We ran HSE06 ΔSCF on r2SCAN+rVV10 geometries on a surface Zr atom (bonded to 6 O, and to S of the adsorbate; 1.3 Å below the adsorbate-free surface's top heavy atom) beside reacted MeSH (split into CH3S (on Zr) and H (on O)) on clean m-ZrO2(-111) (0.75 nm⁻² coverage) (remark: its lab check passed, but had no case like this; other products may be lower; less sure for a transition metal in a compound) and found that its EB(Zr 3d5/2) − EB(substrate Zr 3d5/2) is -0.20 eV.